Calculated properties

Y4N2O3 (C2/m) | PBEsol (remark: without LO-TO splitting) | highest zone-center phonon 678 cm-1
tetragonal SrMgZnGa$_{2}$ (I-4m2, No. 119), at 2 GPa | PBEsol (remark: without LO-TO splitting) | highest zone-center phonon 262 cm-1
cubic MnV$_{2}$O$_{4}$, on the lattice of ZnV2O4 | PET-OMat-S (machine-learned potential) (remark: without LO-TO splitting) | highest zone-center phonon 672 cm-1
orthorhombic ordered W$_{0.75}$Mo$_{0.25}$Ta$_{2}$ (Immm, No. 71) | PBEsol (remark: without LO-TO splitting) | highest zone-center phonon 216 cm-1
trigonal Pd$_{2}$In$_{3}$ (P-3m1, No. 164), +2% uniaxial strain along [11-20] | PET-OMat-S (machine-learned potential) (remark: without LO-TO splitting) | highest zone-center phonon 172 cm-1
monoclinic CaNi$_{2}$B$_{2}$ (C2/c, No. 15) | PBEsol (remark: without LO-TO splitting) | highest zone-center phonon 814 cm-1
rhombohedral ordered AlP$_{0.25}$As$_{0.75}$ (R3m, No. 160) | r2SCAN (remark: without LO-TO splitting) | highest zone-center phonon 442 cm-1
trigonal TaCrSiC$_{3}$ (P3m1, No. 156) | HSE06 (remark: without LO-TO splitting) | highest zone-center phonon 746 cm-1
rhombohedral Lu$_{2}$AsBi (R-3m, No. 166) | HSE06 (remark: without LO-TO splitting) | highest zone-center phonon 165 cm-1
orthorhombic MgZrTa (Cmme, No. 67) | EAM (force field) (remark: without LO-TO splitting) | highest zone-center phonon 290 cm-1
tetragonal KrCl$_{2}$ (P4$_{2}$/mnm, No. 136) | BEEF-vdW (remark: without LO-TO splitting) | highest zone-center phonon 512 cm-1
rhombohedral ordered Mg$_{0.4}$Hg$_{0.2}$Zn$_{0.4}$Se (R3m, No. 160), +3% uniaxial strain along [11-20], other dimensions held | PBEsol (remark: without LO-TO splitting) | highest zone-center phonon 307 cm-1